| formula | space group | functional | result | observed |
|---|---|---|---|---|
| SrIn2Ag | P4/mmm, no. 123 | AM05 | computed bandgap energy 0.0 eV | - |
| GeBi2Te4 | R-3m, no. 166 | r2SCAN+rVV10 | lattice parameter a 4.337 angstrom; cell parameter along the c axis 42.02 angstrom; crystallographic density Dx 7.285 g/cm3; mean NN distance 3.030 angstrom; average layer spacing d_avg 14.01 angstrom | a = 4.323 Å (trigonal), density 7.512 g/cm³ (trigonal, calculated from X-ray cell) |